Computed values

## fluorinated (-111) surface of monoclinic HfO2 with 18.3 F atoms per nm², surface Hf atom (bonded to 5 F and 3 O; 2.1 Å below the adsorbate-free surface's top heavy atom) beside reacted HfI4 (split into HfI3 (on F) and I (on Hf)), 0.76 nm⁻² coverage
r²SCAN+rVV10 results
remark: the surface is metastable, as it has a lower form; other products may be lower
shortest bond length Hf-F: 1.90 Å
longest bond length Hf-F: 2.31 Å
shortest bond length Hf-O: 1.95 Å
longest bond length Hf-O: 2.25 Å